Computed values

Within DFT-LDA, TiO$_{2}$:Y,Li (rutile, 1 Y_Ti + 1 Li_i in 16 f.u.) (lowest arrangement found, stress-free, space group P1, the ideal rutile cell's axes a ≤ b, single domain at 0 K and fixed strain) (remark: the same calculation in r2SCAN+rVV10 missed its lab check; the rutile cell can't hold a distortion that may lower it; undoped rutile TiO2 comes out much too soft) is found to have a minimum eigenvalue of the total (electronic + ionic) dielectric tensor of 98.9, an intermediate principal component of the diagonalized static dielectric tensor of 163 and a max. principal static k-value of 220.
Within r2SCAN+rVV10//rev-vdW-DF2, the reaction Ru(acac)2(CO)2* → Ru(CH3C(O)CC(CH3)O)(acac)(CO)2* + H* on Al-terminated RuAl(100) precovered with 2.5 CH3 per nm² (1.61 nm² cell, acac: acetylacetonate) (remark: the same calculation in rev-vdW-DF2 missed its lab check on clean surfaces' barriers; the barrier may be far too high, as the path may not begin at the reactant's lowest pose; the clean surface was searched harder than the layer) is found to have a transition-state energy relative to that on the clean surface, both referenced to the gas phase of 0.19 eV.
Within DFT-LDA, wurtzite Zn$_{0.67}$Mg$_{0.33}$O containing 4.17 at.% beryllium relative to total cations (stress-free, one quasi-random Zn30Mg16Be2O48 cell) (remark: not checked against measurements) is found to have a cell parameter a of 3.182 angstrom and a c-axis length of 5.083 angstrom.
Within rev-vdW-DF2, SiH$_{3}$ adsorbed on silicon-terminated Mo$_{3}$Si(110) after deposition of 8.9 at./nm² of silicon (1.35 nm² cell) (remark: this method missed its lab check on clean surfaces) is found to have a formation energy relative to SiH$_{4}$(g) and H$_{2}$(g) of -0.74 eV and a ΔΔE_ads vs. clean surface (positive = weaker binding) of 0.44 eV.
the reactant complex (RC) for the ligand-exchange reaction Ta(CH$_{3}$)$_{3}$Cl$_{2}$ + SiH$_{3}$N(CH$_{3}$)$_{2}$ → Ta(N(CH$_{3}$)$_{2}$)(CH$_{3}$)$_{3}$Cl + SiH$_{3}$Cl in the gas phase (singlet) was studied in r2SCAN-D4//ωB97X-D3(BJ) (remark: not checked against measurements), where its enthalpy relative to the separated reactants at 298 K equals -8.1 kJ mol⁻¹.
Within DFT (r2SCAN), vacancy-trapped argon in tungsten (space group Im$\bar{3}$m) (Ar next to 14 W) (remark: rough, from a coarse k-mesh) is found to have a trace of the relaxation volume tensor of 1.6 Å3.
Within DFT (PBEsol), PbTiO$_{3}$ perovskite ((111) film at +2% biaxial strain, space group Cm, pseudocubic axes a ≤ b ≤ c, single domain at 0 K and fixed strain) (remark: the same calculation in r2SCAN+rVV10 missed its lab check; the cell is polar, so this may be a frozen ferroelectric's response) is found to have a minimum eigenvalue of the total (electronic + ionic) dielectric tensor of 25.8, an intermediate principal component of the diagonalized static dielectric tensor of 146 and a max. principal static k-value of 299.
adsorbed SiH$_{4}$ on the silicon-terminated (111) surface of C54-phase TiSi$_{2}$ already bearing 6.6 iodine adatoms per square nanometer (1.36 nm² cell) was studied in rev-vdW-DF2 (remark: the surface itself rearranges; an adsorbed state may be short-lived), where its Bader charge on the adsorbate (net) equals -0.01 e, its work function shift upon adsorption equals -0.02 eV and its highest harmonic wavenumber of the adsorbate equals 2181 cm⁻¹.
Within PBEsol ΔSCF on r2SCAN+rVV10 geometries, a C atom (in a molecule with no bond to the surface; bonded to 3 H and N; one of 6 alike) of intact adsorbed SiH(NMe2)3 on (0001) surface of β-Si$_{3}$N$_{4}$ with NH$_{2}$ and NH coverages of 6.0 and 6.0 nm⁻² (coverage 0.67 per nm²) (remark: its lab check passed, but had no case like this) is found to have a C 1s core ionization energy (relative to the vacuum level of the surface with no adsorbate, calibrated using one experimental peak) of 290.05 eV.
Iridium on the gallium site (Ir$_{Ga}$) in wurtzite gallium nitride (space group P6$_{3}$mc) (charge -1, spin 3/2, about C3v symmetry, nucleus: Ir with 4 N at 2.11 to 2.14 Å, part of the defect and with the most spin) was studied in PBEsol on HSE06 geometries (remark: transition-metal guests' couplings missed their lab check; much of the isotropic part may be the PAW potential's error; the PAW potential made test molecules' isotropic parts too large; the orbital term is left out, and may be large; the isotropic part lacks core polarization), where its isotropic ¹⁹³Ir hyperfine coupling a equals -30.5 MHz.
Within r2SCAN+rVV10, one Pb atom on suspended single-layer 1H-MoTe$_{2}$ with one O substituting for Te on the upper side (at the transition state for passing through) (remark: the saddle is unconfirmed) is found to have a height above the mid-plane of the sheet of -1.94 angstrom, a q$_{Bader}$(Pb) of 0.29 e, a nearest-neighbour Pb–Te distance of 2.66 angstrom, a nearest-neighbour Pb–Mo distance of 2.93 angstrom and a structural deformation energy of the sheet of 6.62 eV.
Within DFT (PBEsol), a complex of the oxygen interstitial and a vacancy on the titanium sublattice (O$_{i}$–V$_{Ti}$) in titanium monosilicide (space group Pnma) (remark: not checked against measurements) is found to have a relative formation energy of O (most stable site = 0) under extreme Ti-rich conditions, at which a native defect forms at no energy cost of 5.51 eV, a relative formation energy of O (most stable site = 0) under extreme Si-rich conditions, at which a native defect forms at no energy cost of 0.00 eV and a relative formation energy of O (most stable site = 0) at chemical potentials midway between the two limits of 2.18 eV.